Calculated properties

- low-density amorphous structure of InGaZnO$_{4}$ at 5.24 grams per cubic centimetre, O atom (bonded to 1 In and 2 Ga; 3.80 Å from the defect) at interstitial H (charge -1; as a hydroxyl; nearest metals Ga at 2.5 Å, Ga at 2.7 Å, In at 2.7 Å, Ga at 3.3 Å and Zn at 3.3 Å): LAK on r²SCAN geometries (remark: such values missed their lab check; a learned potential made the glass; metals trap two of the electrons, and in HSE06 such forms are almost never as stable as charge +1; includes a lasting rearrangement of the glass) quadrupole coupling C_Q of ¹⁷O 4.00 MHz